With DFT-r2SCAN, we obtain for triclinic LaLu3S8 (space group No. 1) a CBM effective mass of 0.46 m_e.
Calculations on monoclinic HfPt2Se5Te (space group No. 8) with r2SCAN+D3(BJ) (remark: doubtful) yield a CBM effective mass of 0.80 m_e.
Calculations on In2BAl2N5 (space group R3m) with DFT-r2SCAN yield a CBM effective mass of 0.21 m_e.
Calculations on monoclinic C2ZnN2S2 (space group No. 14) with HSE06+D3(BJ) yield a CBM effective mass of 0.89 m_e.
Calculations on Hg2Mg3S5 (space group R3m) with r2SCAN+D4 yield a CBM effective mass of 0.18 m_e.
With HSE06+D3(BJ), we obtain for triclinic CuAgSe4O10 (space group No. 2) (remark: doubtful) a CBM effective mass of 1.96 m_e.
With DFT-r2SCAN, we obtain for monoclinic Mg2Zn2STe2Se (space group No. 6) a CBM effective mass of 0.18 m_e.
With PBEsol+U, we obtain for orthorhombic Mg2Cd3S4Se (space group No. 44) a CBM effective mass of 0.17 m_e.
With DFT-r2SCAN, we obtain for rhombohedral In2Ga3Al2P7 (space group No. 160) (remark: doubtful) a CBM effective mass of 0.16 m_e.
Calculations on monoclinic K2Na2SnO4 (space group No. 12) with SCAN yield a CBM effective mass of 0.38 m_e.
With r2SCAN+rVV10, we obtain for monoclinic VPb2Cl6 (space group No. 12) a CBM effective mass of 0.98 m_e.
With r2SCAN-L, we obtain for monoclinic MgCd3SeTe3 (space group No. 8) a CBM effective mass of 0.12 m_e.
Calculations on monoclinic Rb2HfCl2I4 (space group No. 12) with HSEsol (remark: doubtful) yield a CBM effective mass of 1.13 m_e.
Calculations on tetragonal RbMgSb (space group No. 129) with DFT-r2SCAN yield a CBM effective mass of 0.29 m_e.
Calculations on rhombohedral MgSnAsSb (space group No. 160) with TM (remark: doubtful) yield a CBM effective mass of 0.06 m_e.
Calculations on monoclinic AlScGe2O7 (space group No. 5) with DFT-r2SCAN yield a CBM effective mass of 0.44 m_e.
Calculations on tetragonal AgInGeO4 (space group No. 82) with DFT-PBEsol yield a CBM effective mass of 0.25 m_e.
Calculations on monoclinic Na2LaBiTe2S2 (space group No. 10) with DFT-r2SCAN (remark: doubtful) yield a CBM effective mass of 0.26 m_e.
Calculations on GaSnIO6 (space group P312) with DFT (LDA) yield a CBM effective mass of 0.35 m_e.
With DFT-r2SCAN, we obtain for tetragonal K2MgSnSe4 (space group No. 82) a CBM effective mass of 0.37 m_e.
With DFT-r2SCAN, we obtain for rhombohedral RbLi2AsBr6 (space group No. 148) a CBM effective mass of 1.00 m_e.
Calculations on monoclinic HfSnS4 (space group No. 15) with SOGGA yield a CBM effective mass of 0.59 m_e.
Calculations on Au2HgSiS3Se (space group Cm) with DFT-r2SCAN yield a CBM effective mass of 0.40 m_e.
Calculations on cubic KBaBi (space group No. 216) with DFT-PBEsol yield a CBM effective mass of 0.18 m_e.